Calculated properties

Compound; Symmetry; Theory; Energy relative to the composition-weighted average of La2O3 and Y2O3 in their P-3m1 forms [meV per atom]
La3YO6; No. 8; HISS; 22.44